Computed values

When orthorhombic Cu2Zr (Cmcm, #63) is calculated with r2SCAN, the density of states within about 0.2 eV of the Fermi level is 0.896 states/eV per atom.

When Ag2CrInO4 (C2/m) is calculated with HISS (remark: not the ground state), the calculated band gap is 3.07 eV.

When cubic Na3Sb (-0.5% [001] uniaxial strain) is calculated with TPSS, the energy relative to the unstrained cell is 0.091 meV/atom and the uniaxial stress, positive in tension is -0.056 GPa.

When Y3ScO6 (R-3) is calculated with optB88-vdW, the calculated smallest direct gap is 4.651 eV.